DFT-LDA predicts that a slab cut parallel to the (001) plane of B4Co2Mo (with a thickness of about 12 Å) has a calculated band-gap energy of 0.00 eV.
PBE+D3(BJ) predicts that AlAs2Br2Nb (Pm, #6) has a calculated band-gap energy of 0.23 eV.